Ca3Pd2Zn4Ga5 in Immm was studied in DFT (r2SCAN), where its average volume per atom equals 18.2 Å^3/atom. Within r2SCAN+rVV10 with independent particles and HSE06's gap, where absorption reaches 1 per μm, BaAs2 in P21/c (remark: by direct transitions alone, 0.40 eV above the indirect gap) is found to have an absorption onset (α = 1 μm⁻¹) of 1.31 eV. Within DFT (r2SCAN), CaLi2N2Sr in #99 is found to have a total magnetic moment per atom of 0.00 Bohr magnetons per atom. Within DFT (r2SCAN), OsPZr in #62 is found to have a formation energy per atom of -1.03 eV/atom. Within r2SCAN+rVV10, Cl6Cs2NaSb double perovskite in #225 is found to have an effective hole mass m_h* along the direction of largest mass of 2.48 m_e, a VB1–VB2 splitting at the VBM of 1.56 eV, a minimum energy separation to the next conduction band for states near the CBM of 0.71 eV, a smallest energy separation to the next band among states near the valence band maximum of 1.23 eV, a largest effective mass of either carrier type along any direction of 2.48 m_e and a max(m*_DOS,e, m*_DOS,h) of 8.39 m_e. Within DFT (r2SCAN), AlNa3O8Ta2 in #26 is found to have a formation energy per atom of -2.86 eV/atom. H4MgSr in #36 was studied in optB86b-vdW, where its average volume per atom equals 12.3 Å^3/atom. AsBaK in #216 was studied in r2SCAN+rVV10, where its volumetric mass density equals 3.58 g/cm³, its decomposition energy (negative if stable) equals 44 meV/atom and its atomization energy per atom equals 3.04 eV/atom.